Simulation summary

Crystal  Symmetry  Case  Method  Remark  Electrical resistivity at T = 295 K for a square cross-section interconnect line with 5 nm width [μΩ·cm]  Electrical resistivity at T = 295 K for a square cross-section interconnect line with 10 nm width [μΩ·cm]  Electrical resistivity at T = 295 K for a square cross-section interconnect line with 20 nm width [μΩ·cm]
half-Heusler MgNiBi  F-43m  (001)-oriented single crystal, current direction [110], completely diffuse boundary scattering at the surfaces  r²SCAN + a Boltzmann size-effect model  not checked against measurements; its bulk resistivity comes from a calculation that missed its lab check  33.7  21.4  15.3
Au2InGa2  P63/mmc  (10-10)-oriented single crystal, current direction [-12-10], completely diffuse boundary scattering at the surfaces  r²SCAN + a Boltzmann size-effect model  not checked against measurements; its bulk resistivity comes from a calculation that missed its lab check  28.7  19.0  14.1
Y2Rh3Ge  R-3m  (11-20) top surface, current in that plane and perpendicular to [1-10-1], single crystal with fully diffuse surfaces  r²SCAN + a Boltzmann size-effect model  not checked against measurements; its bulk resistivity comes from a calculation that missed its lab check  61.1  45.3  37.5
C54 TiSi2  Fddd  (100) top surface, current along [011], single crystal with fully diffuse surfaces, with a the shortest axis and c the longest  r²SCAN + a Boltzmann size-effect model  not checked against measurements; its bulk resistivity comes from a calculation that missed its lab check  43.4  27.2  19.0